Calculated properties

Al2CoRu in P4/mmm, under biaxial strain of -1.6% in the (001) plane / SevenNet-l3i5 (machine-learned potential) / strain energy per atom: 6.613 meV atom⁻¹ / mean in-plane normal stress in the tension-positive convention: -5.276 GPa
HfZrMo4N6 in R3, -0.8% biaxial strain in the (0001) plane / PET-OMat-S (machine-learned potential) / strain energy per atom: 1.947 meV atom⁻¹ / mean in-plane normal stress in the tension-positive convention: -3.689 GPa
alpha-Si3N4 in P31c, -1% biaxial strain in the (0001) plane / GFN1-xTB (tight binding) / strain energy per atom: 2.525 meV atom⁻¹ / mean in-plane normal stress in the tension-positive convention: -3.521 GPa
germanium(IV) oxide in C2/c, +1.6% biaxial (001) strain at constant perpendicular cell length / PET-OMat-S (machine-learned potential) / strain energy per atom: 2.064 meV atom⁻¹ / mean in-plane normal stress in the tension-positive convention: 1.211 GPa